DFT results

With r2SCAN+rVV10, we obtain for wurtzite ZnO with 8.33% Li and 8.33% Y on the cation sublattice (zero stress, one Zn40Li4Y4O48 special quasirandom structure (SQS)) (remark: not checked against measurements) a thickness-mode electromechanical coupling coefficient kt² of 14.4 %.

With HSE06 hybrid DFT, we obtain for wurtzite-type ZnO containing In at 8.33% of cation sites and charge-balancing cation vacancies at 4.17% of cation sites (zero stress, one Zn42In4O48 special quasirandom structure (SQS)) (remark: not checked against measurements) a thickness-mode electromechanical coupling coefficient kt² of 20.7 %.

With r2SCAN+rVV10, we obtain for wurtzite GaN with 4.17% Ca and 4.17% Ge on the cation sublattice (zero stress, one Ga44Ca2Ge2N48 special quasirandom structure (SQS)) (remark: not checked against measurements) a thickness-mode electromechanical coupling coefficient kt² of 1.9 %.

With r2SCAN meta-GGA, we obtain for wurtzite ZnS with Mg on 4.17% of the cation sites (stress-free, one quasi-random Zn46Mg2S48 cell) (remark: not checked against measurements) a thickness-mode electromechanical coupling coefficient kt² of 0.3 %.